In$_2$IrZn (P6$_3$/mmc)
functional: DFT-r2SCAN
wavelength (dip in reflectance): 740 nm
reflectance (dip in reflectance): 40 %

YFeCoSi2 (I-4m2)
functional: DFT-r2SCAN
wavelength (dip in reflectance): 480 nm
reflectance (dip in reflectance): 37 %

SrTe$_4$Zr (Cmcm)
functional: r2SCAN+rVV10
wavelength (dip in reflectance): 620 nm
reflectance (dip in reflectance): 36 %

Ir$_2$V$_2$Y (I4/mmm)
functional: DFT-r2SCAN
wavelength (dip in reflectance): 440 nm
reflectance (dip in reflectance): 39 %

B33 nitinol
functional: DFT-r2SCAN
wavelength (dip in reflectance): 490 nm
reflectance (dip in reflectance): 49 %

ScMg2Ir (Cmcm)
functional: DFT-r2SCAN
wavelength (dip in reflectance): 530 nm
reflectance (dip in reflectance): 43 %

CsV2WO8 (P-3m1)
functional: r2SCAN+U
wavelength (dip in reflectance): 600 nm
reflectance (dip in reflectance): 5 %

AsSb$_2$Se (Cm)
functional: r2SCAN+rVV10
wavelength (dip in reflectance): 660 nm
reflectance (dip in reflectance): 59 %

HfIn$_4$Pd$_5$ (P4/mmm)
functional: DFT-r2SCAN
wavelength (dip in reflectance): 440 nm
reflectance (dip in reflectance): 38 %

Ge$_3$Ir$_4$Y$_2$Zr (P$\bar{4}$m2)
functional: DFT-r2SCAN
wavelength (dip in reflectance): 570 nm
reflectance (dip in reflectance): 42 %

BaZn$_3$ (P6$_3$/mmc)
functional: DFT-r2SCAN
wavelength (dip in reflectance): 620 nm
reflectance (dip in reflectance): 49 %

Ag$_4$BaMgZn$_2$ (R$\bar{3}$m)
functional: DFT-r2SCAN
wavelength (dip in reflectance): 460 nm
reflectance (dip in reflectance): 54 %

CuNiSr (P$\bar{6}$m2)
functional: DFT-r2SCAN
wavelength (dip in reflectance): 610 nm
reflectance (dip in reflectance): 47 %

AlCuIrSc (F$\bar{4}$3m)
functional: DFT-r2SCAN
wavelength (dip in reflectance): 510 nm
reflectance (dip in reflectance): 33 %

CaY2O2 (I4/mmm)
functional: r2SCAN+rVV10
wavelength (dip in reflectance): 400 nm
reflectance (dip in reflectance): 4 %

TiPtCu2Zn (P21/m)
functional: DFT-r2SCAN
wavelength (dip in reflectance): 480 nm
reflectance (dip in reflectance): 50 %

Mg2Zr (Cmcm)
functional: DFT-r2SCAN
wavelength (dip in reflectance): 550 nm
reflectance (dip in reflectance): 62 %

ScMgIn (P63/mmc)
functional: DFT-r2SCAN
wavelength (dip in reflectance): 520 nm
reflectance (dip in reflectance): 40 %

γ-titanium monohydride (P4$_2$/mmc)
functional: DFT-r2SCAN
wavelength (dip in reflectance): 560 nm
reflectance (dip in reflectance): 46 %

SRO (SrRuO$_3$) (R$\bar{3}$c)
functional: DFT-r2SCAN
wavelength (dip in reflectance): 540 nm
reflectance (dip in reflectance): 16 %

AsI$_3$La$_6$Si$_2$ (C2/m)
functional: r2SCAN+rVV10
wavelength (dip in reflectance): 750 nm
reflectance (dip in reflectance): 22 %

Ni$_4$Sc$_3$Ti (P4/mmm)
functional: DFT-r2SCAN
wavelength (dip in reflectance): 570 nm
reflectance (dip in reflectance): 34 %

CuLa$_2$Ni$_3$Sn$_4$ (P$\bar{4}$m2)
functional: DFT-r2SCAN
wavelength (dip in reflectance): 400 nm
reflectance (dip in reflectance): 38 %

AlFeZn$_2$ (I4/mmm)
functional: DFT-r2SCAN
wavelength (dip in reflectance): 670 nm
reflectance (dip in reflectance): 52 %

MnNiZn$_2$ (Fm$\bar{3}$m)
functional: DFT-r2SCAN
wavelength (dip in reflectance): 480 nm
reflectance (dip in reflectance): 41 %

Pd3CuAl4 (P4/mmm)
functional: DFT-r2SCAN
wavelength (dip in reflectance): 570 nm
reflectance (dip in reflectance): 42 %

Ga$_3$La$_3$RhSi$_2$ (P$\bar{6}$2m)
functional: DFT-r2SCAN
wavelength (dip in reflectance): 460 nm
reflectance (dip in reflectance): 51 %

Al$_3$IrMg$_2$ (P6$_3$/mmc)
functional: DFT-r2SCAN
wavelength (dip in reflectance): 630 nm
reflectance (dip in reflectance): 47 %

La$_2$P$_2$Pt (P6$_3$/mmc)
functional: DFT-r2SCAN
wavelength (dip in reflectance): 390 nm
reflectance (dip in reflectance): 32 %

NiPS (P2$_1$/c)
functional: DFT-r2SCAN
wavelength (dip in reflectance): 400 nm
reflectance (dip in reflectance): 41 %

CP$_2$Ti$_4$ (Pbam)
functional: DFT-r2SCAN
wavelength (dip in reflectance): 440 nm
reflectance (dip in reflectance): 39 %

ZrCoRhIn (F-43m)
functional: DFT-r2SCAN
wavelength (dip in reflectance): 740 nm
reflectance (dip in reflectance): 44 %